Calculated properties

* InGaZnO4 in a low-density amorphous state at 5.53 g/cm³, Zn atom (bonded to 4 O; 3.80 Å from the defect) at interstitial H (charge -1; as a hydroxyl; nearest metals Zn at 2.4 Å, Zn at 2.4 Å, Ga at 2.5 Å, In at 2.9 Å and Ga at 2.9 Å): DFT-r2SCAN (remark: such values missed their lab check; a learned potential made the glass; metals trap two of the electrons, and in HSE06 such forms are almost never as stable as charge +1; includes a lasting rearrangement of the glass; the sign means little, as η is near 1) quadrupole coupling C_Q of ⁶⁷Zn -17.7 MHz, field-gradient asymmetry η 0.98